We ran HSE06 hybrid DFT on an Al_{Sn} center in orthorhombic cadmium stannate (Pbam) (sublattice concentration 1/4) and found that its calculated largest energy gap near the Fermi level is 1.554 eV, its calculated E_LUMO − E_HOMO is 0.342 eV, its net spin magnetisation per cell is 1 μ_B and its highest spin moment of any atom is 0.253 μ_B.
We ran vdW-DF2 on tetragonal AlRu4Ta3 (P4/mmm) and found that its calculated band gap E_g is 0.00 eV.
We ran r2SCAN meta-GGA on a Cl_{O} center (next to 2 Zr) in trigonal TaZr2Ba3O9 (P-3m1) (sublattice concentration 1/18) and found that its average DOS within approximately ±0.4 eV of the Fermi level is 0.218 states/eV per atom.
We ran r2SCAN-L on a neutral Hf-on-Zr antisite (site 2 of 2) in Hf3Zr2TaN6 (P3m1) (48-atom cell) and found that its average DOS within approximately ±0.4 eV of the Fermi level is 0.280 states/eV per atom.
We ran HSE06 hybrid DFT on a Se_{Mo} center in beta-zinc molybdate (sublattice concentration 1/4) and found that its substitution energy E_sub is 6.30 eV.
We ran AM05 on a Hf_{Lu} center in LuAG garnet (sublattice concentration 1/12) and found that its net spin magnetisation per cell is 0.998 μ_B and its highest spin moment of any atom is 0.479 μ_B.
We ran DFT (PBEsol) on the (100) surface of Ag2GeS2Te (Imm2) (8.3 Å film) and found that its ionization energy is 5.37 eV.
We ran PET-OMAD-S (machine-learned potential) on monoclinic MoTaSiC3 (Cm) and found that its V/N is 12.3 Å³/atom.
We ran DFT (PBEsol) on the (110) cubic RhRuNbSc surface (F-43m) (thickness t = 11.2 Å) and found that its γ_surf is 1.91 J/m².
When a 2D sheet of orthorhombic germanium monoxide (Imm2) (4 monolayers) is calculated with r2SCAN+rVV10, the EA is 3.20 eV.
We ran HSE12s+SOC on an O_{N} center in tetragonal IrLaSiN (P4/nmm) (sublattice concentration 1/8) and found that its average DOS within approximately ±0.4 eV of the Fermi level is 0.233 states/eV per atom.
When the (101) tetragonal Ti5Te4 surface (I4/m) (thickness t = 6.9 Å) is calculated with r2SCAN meta-GGA, the mean nearest-neighbour distance is 2.667 Å, the extent of the slab's atomic coordinates along the surface normal is 5.566 Å and the smallest interatomic separation is 2.627 Å.
When a neutral Ni vacancy (next to 8 Ni, 2 Ta and 2 Zn) in TaNi6Zn (P4/mmm) (32-atom cell) is calculated with DFT (PBEsol), the average DOS within approximately ±0.4 eV of the Fermi level is 0.850 states/eV per atom.
When monoclinic WNb2Si4Ge2 (C2) is calculated with DFT (PBEsol), the polycrystalline longitudinal elastic wave velocity v_l is 6.921 km s⁻¹, the S-wave velocity of the polycrystalline material is 4.249 km s⁻¹ and the Debye temperature Θ_D from the average sound velocity is 572.5 K.
We ran DFT (PBEsol) on a neutral V_{H} center in tetragonal BaLiOH (P4/nmm) (supercell size: 32 atoms) and found that its net spin magnetisation per cell is 1 μ_B and its highest spin moment of any atom is 0.017 μ_B.
We ran DFT (PBEsol) on rhombohedral Hg3MgSeTe3 (R3m) and found that its V/N is 32.8 Å³/atom.
When the (110) tetragonal RhMo surface (P4/mmm) (thickness t = 5.8 Å) is calculated with PET-OMat-S (machine-learned potential), the γ_surf is 2.83 J/m².
When tetragonal Al6NiRu5 (P4/mmm) is calculated with r2SCAN+rVV10+SOC, the average DOS within approximately ±0.4 eV of the Fermi level is 0.606 states/eV per atom.
We ran MS-B86bl on orthorhombic Pd16Ta2Ti9 (Fmm2) (dopants far apart) and found that its average DOS within approximately ±0.4 eV of the Fermi level is 0.763 states/eV per atom.
We ran mBEEF on monoclinic WCa2O5 (C2) and found that its m_e* is 3.32 mₑ.
We ran SevenNet-l3i5 (machine-learned potential) on a Mg_{Mn} center in L10 MnPt (sublattice concentration 1/16) and found that its substitution energy E_sub is -0.35 eV.
We ran r2SCAN meta-GGA on the (001) tetragonal Sn6Rh4La surface (I-42m) (thickness t = 14.4 Å) and found that its vacuum work function is 4.73 eV.
We ran DFT (PBEsol) on the (100) surface of Hg3ZnTe4 (I-42m) (6.4 Å film) (remark: doubtful: the cells may differ in a second way, such as a distortion that only some of them made, so their differences needn't come from the stated change) and found that its γ_surf is 0.45 J/m².
We ran r2SCAN meta-GGA on a neutral V_{Zn} center (next to 6 Sc and 3 Zn) in hexagonal Zn2Sc (P-62m) (27-atom host supercell, Sc-rich regime) and found that its E_f is 0.91 eV.